## amorphous SiO2 with 4.1 OH/nm², bis(ethylcyclopentadienyl)ruthenium adsorbed on a full inhibitor layer of pivalic acid (bound by tBuCOOH + OH* → C5H9O2* + H2O; 2.8 per nm²), less one molecule per cell,, simulation cell cross-section 1.45 nm²
r2SCAN+rVV10 results
remark: one patch of a glass that a learned potential made; the slab has a lower form
closest H···O contact, H of the molecule to O of the surface: 2.48 Å
height of the precursor Ru atom above the topmost heavy atom of the undisturbed layer: 0.1 Å
total Bader charge of the adsorbed molecule: 0.01 e